Simulation summary

- Sn₂ZnO₃ (C2/m): r²SCAN shortest distance from Sn to its first shell of neighbours 2.155 Å, longest distance from Sn to its first shell of neighbours 2.209 Å
- PdNi₃Sn₄ (Pm): GGA-PBEsol shortest distance from Sn to its first shell of neighbours 2.498 Å, longest distance from Sn to its first shell of neighbours 2.805 Å
- CdSnGe₂O₇ (C2): r²SCAN shortest distance from Sn to its first shell of neighbours 2.041 Å, longest distance from Sn to its first shell of neighbours 2.089 Å
- SnWO₅ (Cm): r²SCAN shortest distance from Sn to its first shell of neighbours 1.911 Å, longest distance from Sn to its first shell of neighbours 2.155 Å
- Ag2Cu3InSn2 (Pm): GGA-PBE shortest distance from Sn to its first shell of neighbours 2.734 Å, longest distance from Sn to its first shell of neighbours 3.093 Å
- ordered Sn₀.₅Si₀.₅O₂ (P2): GGA-PBEsol shortest distance from Sn to its first shell of neighbours 1.929 Å, longest distance from Sn to its first shell of neighbours 1.952 Å
- SnPtS4 (P2/m): PBE+D3(BJ) shortest distance from Sn to its first shell of neighbours 2.551 Å, longest distance from Sn to its first shell of neighbours 2.579 Å
- SnSi₃C₂Ge₂ (Pm): r²SCAN shortest distance from Sn to its first shell of neighbours 2.225 Å, longest distance from Sn to its first shell of neighbours 2.246 Å